Computed values

| Compound | Space group | Theory | Result |
|---|---|---|---|
| Pb2Mg3Ra | No. 12 | r²SCAN | Pb 6s electron count per atom (filled states) 1.8; normalized first moment of the occupied Pb 6s projected density of states about E_F -8.85 eV; Pb 6p electron count per atom (filled states) 4.2; normalized first moment of the occupied Pb 6p projected density of states about E_F -2.09 eV |
| Zn8TaZr3 | No. 160 | r²SCAN | Zr 4d electron count per atom (filled states) 3.6; normalized first moment of the occupied Zr 4d projected density of states about E_F -1.63 eV; Ta 5d electron count per atom (filled states) 4.5; normalized first moment of the occupied Ta 5d projected density of states about E_F -1.43 eV; Zn 3d electron count per atom (filled states) 9.9; normalized first moment of the occupied Zn 3d projected density of states about E_F -7.40 eV |
| Sn3In2Mg | No. 65 | r²SCAN | In 5s electron count per atom (filled states) 1.4; normalized first moment of the occupied In 5s projected density of states about E_F -4.67 eV; In 5p electron count per atom (filled states) 1.7; normalized first moment of the occupied In 5p projected density of states about E_F -3.81 eV; Sn 5s electron count per atom (filled states) 1.6; normalized first moment of the occupied Sn 5s projected density of states about E_F -6.89 eV |
| V2NbTi2B6 | No. 65 | r²SCAN | Ti 3d electron count per atom (filled states) 2.8; normalized first moment of the occupied Ti 3d projected density of states about E_F -2.08 eV; Nb 4d electron count per atom (filled states) 4.1; normalized first moment of the occupied Nb 4d projected density of states about E_F -4.21 eV; V 3d electron count per atom (filled states) 3.9; normalized first moment of the occupied V 3d projected density of states about E_F -2.09 eV |
| Sc8CS4 | No. 166 | r²SCAN | Sc 3d electron count per atom (filled states) 1.9; normalized first moment of the occupied Sc 3d projected density of states about E_F -2.36 eV; C 2p electron count per atom (filled states) 3.5; normalized first moment of the occupied C 2p projected density of states about E_F -2.77 eV; S 3p electron count per atom (filled states) 4.7; normalized first moment of the occupied S 3p projected density of states about E_F -5.36 eV |
| Zn4Pd5Sc | No. 123 | r²SCAN | Sc 3d electron count per atom (filled states) 1.8; normalized first moment of the occupied Sc 3d projected density of states about E_F -2.76 eV; Pd 4d electron count per atom (filled states) 9.5; normalized first moment of the occupied Pd 4d projected density of states about E_F -3.43 eV; Zn 3d electron count per atom (filled states) 10; normalized first moment of the occupied Zn 3d projected density of states about E_F -7.50 eV |
| Ni5O4(AsO4)2 | C2 | r2SCAN+U | O 2p electron count per atom (filled states) 5.0; VBM-referenced center of mass of the occupied O 2p partial DOS -3.78 eV |
| Zn3PtIrRhY3 | No. 174 | r²SCAN | Pt 5d electron count per atom (filled states) 9.1; normalized first moment of the occupied Pt 5d projected density of states about E_F -3.56 eV; Zn 3d electron count per atom (filled states) 10; normalized first moment of the occupied Zn 3d projected density of states about E_F -7.27 eV |
| GaCrV | No. 107 | r²SCAN | Ga 4p electron count per atom (filled states) 2.4; VBM-referenced center of mass of the occupied Ga 4p partial DOS -3.42 eV |
| matlockite-type europium oxychloride | - | r²SCAN | Eu 5d electron count per atom (filled states) 1.2; normalized first moment of the occupied Eu 5d projected density of states about E_F -2.87 eV; Eu 4f electron count per atom (filled states) 6.2; normalized first moment of the occupied Eu 4f projected density of states about E_F -1.18 eV; O 2p electron count per atom (filled states) 4.8; normalized first moment of the occupied O 2p projected density of states about E_F -2.13 eV |
| PdCaSrO3 | No. 12 | r²SCAN | Pd 4d electron count per atom (filled states) 8.5; VBM-referenced center of mass of the occupied Pd 4d partial DOS -2.69 eV; O 2p electron count per atom (filled states) 5.2; VBM-referenced center of mass of the occupied O 2p partial DOS -2.90 eV |
| NiK2Sb2 | No. 63 | r2SCAN+rVV10 | K 3p electron count per atom (filled states) 6.0; VBM-referenced center of mass of the occupied K 3p partial DOS -15.13 eV; Ni 3d electron count per atom (filled states) 9.0; VBM-referenced center of mass of the occupied Ni 3d partial DOS -1.23 eV; Sb 5s electron count per atom (filled states) 1.7; VBM-referenced center of mass of the occupied Sb 5s partial DOS -9.22 eV |
| Ti2Mn3Al | P63/mmc | r²SCAN | Ti 3d electron count per atom (filled states) 2.9; normalized first moment of the occupied Ti 3d projected density of states about E_F -1.30 eV; Mn 3d electron count per atom (filled states) 5.7; normalized first moment of the occupied Mn 3d projected density of states about E_F -2.68 eV; Al 3p electron count per atom (filled states) 2.8; normalized first moment of the occupied Al 3p projected density of states about E_F -2.91 eV |
| Au6Ca5Si4 | No. 8 | r²SCAN | Au 5d electron count per atom (filled states) 9.7; normalized first moment of the occupied Au 5d projected density of states about E_F -5.12 eV; Si 3p electron count per atom (filled states) 3.5; normalized first moment of the occupied Si 3p projected density of states about E_F -3.24 eV |
| GaCu4Pt5 | No. 123 | r²SCAN | Ga 4p electron count per atom (filled states) 2.2; normalized first moment of the occupied Ga 4p projected density of states about E_F -5.40 eV |
| CuAu-type BiLi | - | r²SCAN | Bi 6s electron count per atom (filled states) 1.8; normalized first moment of the occupied Bi 6s projected density of states about E_F -10.84 eV; Bi 6p electron count per atom (filled states) 3.7; normalized first moment of the occupied Bi 6p projected density of states about E_F -2.52 eV |
| Ca3Pt7Zn2 | R-3m | r²SCAN | Pt 5d electron count per atom (filled states) 9.2; normalized first moment of the occupied Pt 5d projected density of states about E_F -3.24 eV; Zn 3d electron count per atom (filled states) 10; normalized first moment of the occupied Zn 3d projected density of states about E_F -7.42 eV |
| WHg2Br8 | No. 2 | r2SCAN+rVV10 | Hg 5d electron count per atom (filled states) 10; VBM-referenced center of mass of the occupied Hg 5d partial DOS -6.54 eV; W 5d electron count per atom (filled states) 4.6; Br 4p electron count per atom (filled states) 5.3; VBM-referenced center of mass of the occupied Br 4p partial DOS -3.02 eV |
| C17H12N2O | No. 2 | r2SCAN+rVV10 | N 2p electron count per atom (filled states) 3.5; VBM-referenced center of mass of the occupied N 2p partial DOS -3.54 eV |
| ScTlLiCl5 | No. 15 | r2SCAN+rVV10 | Tl 6s electron count per atom (filled states) 2.0; VBM-referenced center of mass of the occupied Tl 6s partial DOS -2.76 eV; Tl 6p electron count per atom (filled states) 0.7; Sc 3d electron count per atom (filled states) 1.5; Cl 3p electron count per atom (filled states) 5.5; VBM-referenced center of mass of the occupied Cl 3p partial DOS -2.02 eV |
| Mn2ZnMgO6 | No. 146 | r2SCAN+U | Zn 3d electron count per atom (filled states) 9.9; VBM-referenced center of mass of the occupied Zn 3d partial DOS -4.46 eV; Mn 3d electron count per atom (filled states) 4.8; VBM-referenced center of mass of the occupied Mn 3d partial DOS -3.82 eV; O 2p electron count per atom (filled states) 5.1; VBM-referenced center of mass of the occupied O 2p partial DOS -2.84 eV |
| Tm2PrK3Te6 | No. 12 | r2SCAN+rVV10 | Te 5p electron count per atom (filled states) 4.8; VBM-referenced center of mass of the occupied Te 5p partial DOS -1.71 eV |
| TiMnLi2O4 | No. 119 | r2SCAN+U | Mn 3d electron count per atom (filled states) 5.2; VBM-referenced center of mass of the occupied Mn 3d partial DOS -2.74 eV; Ti 3d electron count per atom (filled states) 1.9; VBM-referenced center of mass of the occupied Ti 3d partial DOS -5.23 eV; O 2p electron count per atom (filled states) 5.1; VBM-referenced center of mass of the occupied O 2p partial DOS -4.32 eV |
| LaY2RhAl3Si2 | Amm2 | r²SCAN | Rh 4d electron count per atom (filled states) 8.4; normalized first moment of the occupied Rh 4d projected density of states about E_F -2.84 eV; Al 3p electron count per atom (filled states) 2.1; normalized first moment of the occupied Al 3p projected density of states about E_F -3.32 eV; Si 3p electron count per atom (filled states) 3.0; normalized first moment of the occupied Si 3p projected density of states about E_F -2.75 eV |